Computed values

formula  symmetry  case  method  remark  result
Cl<sub>6</sub>PdS<sub>2</sub>  P-1  at 3 gigapascals  rVV10  -  lowest optical-branch frequency at the BZ center (negative for an imaginary mode) 65.16 1/cm
Ge3C  R-3m  +0.8% biaxial strain in the (0001) plane  DFT-HSE06  -  DOS within ~0.2 eV of E<sub>F</sub> 0.059 states/eV per atom; strain energy per atom 1.539 meV/atom; average in-plane stress (tensile positive) 1.763 GPa
K3WO3F3  R3  -  DFT-PBEsol  -  Hill shear modulus 16.06 GPa; E<sub>Hill</sub> 41.75 GPa; elastic tensor component C<sub>11</sub> 64.60 GPa; elastic tensor component C<sub>12</sub> 31.06 GPa; elastic tensor component C<sub>13</sub> 24.81 GPa
CsRbCaBrI3  Imm2  -  DFT-HSE06  -  length of lattice vector a 5.691 angstrom; b-axis length 6.140 angstrom; c 19.18 angstrom; density 3.563 g/cm³; mean nearest-neighbor separation 3.221 angstrom
Ir<sub>7</sub>Ru  Fm-3m  -  DFT-PBEsol  -  bulk elastic modulus 383 GPa
InN<sub>5</sub>Sc<sub>3</sub>Y  Imm2  -  DFT-r2SCAN  -  cell volume per atom 12 A^3/atom
HfS<sub>6</sub>TiZr  P3m1  uniaxial ε_[11-20] = +1.5%, ε<sub>⊥</sub> = 0  rVV10  -  strain energy per atom 1.821 meV/atom; σ<sub>uniaxial</sub> (tensile > 0) 1.917 GPa
CGe<sub>3</sub>Pb<sub>3</sub>Sn  P3m1  -  PET-OMAD-S (machine-learned potential)  without LO-TO splitting  highest optical phonon frequency at Γ 429 1/cm
CHfMoN  P-6  -  MACE-MPA-0 (machine-learned potential)  -  elastic tensor component C<sub>44</sub> 66.44 GPa; Poisson's ratio (Hill) 0.372; longitudinal sound speed in the polycrystalline material 5.241 km/s; polycrystalline shear wave velocity 2.366 km/s; elastic-constant Debye temperature T<sub>D</sub> 348.3 K
NbW<sub>3</sub>  Fm-3m  -  LAK  -  DOS within ~0.2 eV of E<sub>F</sub> 0.378 states/eV per atom; mean Fermi speed 8.124 10⁵ m/s
AgCNO  P2<sub>1</sub>/m  uniaxially strained by -1.5% along [100]  r2SCANh  -  theoretical band gap 4.2 eV
S<sub>2</sub>Se<sub>2</sub>TiW  P-6m2  -  GFN1-xTB (tight binding)  -  lowest optical-branch frequency at the BZ center (negative for an imaginary mode) 15.83 1/cm
BaAu2SiTe3Se  P1  -0.8% uniaxial strain along [100]  DFT (LDA)  -  theoretical direct band gap 0.759 eV
AsHf<sub>3</sub>Ta  Pm-3m  -  vdW-DF  without LO-TO splitting  highest optical phonon frequency at Γ 364 1/cm
InAl3AsSb3  P3m1  on the lattice of InGa3AsSb3  DFT-PBEsol  without LO-TO splitting  highest optical phonon frequency at Γ 348 1/cm
ZrTi3Ge2  I4mm  -  r2SCAN+D3(BJ)-ATM  -  cell volume per atom 17 A^3/atom
FLaO  P4/nmm  -  DFT-HSE06  -  theoretical band gap 3.8 eV
CdHg<sub>4</sub>STe<sub>4</sub>  Imm2  -  DFT-PBEsol  without LO-TO splitting  highest optical phonon frequency at Γ 230 1/cm
GaInTe<sub>3</sub>  Cmc2<sub>1</sub>  -  HSE06+D3(BJ)  -  theoretical direct band gap 1.089 eV
SrSnSeTe  Pmm2  -  HSEsol  -  theoretical band gap 0.7 eV
RbBeCl3  Cmc21  -  evGW@r2SCAN  -  theoretical band gap 9.0 eV
PSSe<sub>2</sub>Tl  Immm  -  TM  -  cell volume per atom 26 A^3/atom
AlGaI<sub>6</sub>Sn  R3  -  r2SCAN+D3(BJ)  -  ΔE<sub>f</sub> -0.8 eV/atom
CoMnSe<sub>4</sub>Zn<sub>2</sub>  P-42m  -  HSE03  -  cell volume per atom 24 A^3/atom